compound  case  method  remark  result
F on O's site in amorphous In-Zn oxide (In:Zn = 2:1)  mean over sites  HSE06  a learned potential made the glass; not checked against measurements  reaction energy for filling the oxygen vacancy with ½F2 (charge state +2 → +1, Fermi level at the CBM, negative if favorable) -3.77 eV
uncovered (110) face of molybdenum  surface Mo atom (bonded to 10 Mo, and to 2 C and Ru of the adsorbate; level with the adsorbate-free surface's top heavy atom) beside reacted tricarbonyl(2,3-dimethylbutadiene)ruthenium (split into C8H10O2Ru (on Mo) and CO (on Mo)), at a coverage of 0.89/nm²  r2SCAN on r2SCAN+rVV10 geometries  other products may be lower  ground-state QTAIM charge of Mo 0.44 e; final-state partial charge on Mo from Bader analysis, including the charge of the core hole -0.05 e
gaseous AlMe2(OEt)⁻  doublet, anion of: ethoxodimethylaluminium  ωB97X-D3(BJ)  the ion is at best metastable  zero point energy (ZPE) 3.810 eV
OH/NH-covered β-Si3N4(0001), with 6.0 OH nm⁻² and 6.0 NH nm⁻²  reaction C3H9Si* + H2O → C3H10OSi + H* at a full inhibitor layer of (dimethylamino)trimethylsilane (bound by SiMe3(NMe2) + H* → SiC3H9* + C2H7N; 2.0 per nm²), supercell area 1.50 nm², p_gas = 10 Pa  transition-state theory on HSE06-D3(BJ)//r2SCAN+rVV10  r2SCAN+rVV10 missed its lab check on layers' densities and losses; the slab has a lower form  activation energy for reaction out of the adsorbed state from the Arrhenius equation at 250 °C 1.50 eV; log k (base 10, k in s⁻¹) for the surface reaction from the adsorbed state at 250 °C -2.7; log10 kr (reverse reaction, kr in s⁻¹) at 250 °C -1.8; Arrhenius desorption energy E_des of the gaseous product, T = 250 °C 0.80 eV; 250 °C desorption rate constant of the gaseous product, as log10(k/s⁻¹) 9.6; log10 of the reactive sticking probability at 250 °C -16.5